First-principles data

[r2SCAN+rVV10] Ba3GaSb3 (Cmce): Ba 5p orbital occupancy per atom = 6.0, Ba 5p-band center vs. VBM (occupied states) = -13.54 eV, Ga 4s orbital occupancy per atom = 1.2, Ga 4s-band center vs. VBM (occupied states) = -6.75 eV, Ga 4p orbital occupancy per atom = 2.2, Sb 5s orbital occupancy per atom = 1.7
[r2SCAN+rVV10] C4H12N10O8 (P-1): C 2p orbital occupancy per atom = 2.1, C 2p-band center vs. VBM (occupied states) = -6.11 eV, H 1s orbital occupancy per atom = 0.4, H 1s-band center vs. VBM (occupied states) = -7.57 eV, O 2p orbital occupancy per atom = 4.6, O 2p-band center vs. VBM (occupied states) = -3.93 eV
[DFT-r2SCAN] Nb4Zn (C2/m): Nb 4d orbital occupancy per atom = 4.3, occupied Nb 4d band center relative to the Fermi level = -1.80 eV, Zn 3d orbital occupancy per atom = 9.9, occupied Zn 3d band center relative to the Fermi level = -7.14 eV
[DFT-r2SCAN] V4GaAl4 (I4/mmm): V 3d orbital occupancy per atom = 4.0, occupied V 3d band center relative to the Fermi level = -1.89 eV, Ga 4s orbital occupancy per atom = 1.0, occupied Ga 4s band center relative to the Fermi level = -7.48 eV, Ga 4p orbital occupancy per atom = 2.4, occupied Ga 4p band center relative to the Fermi level = -4.41 eV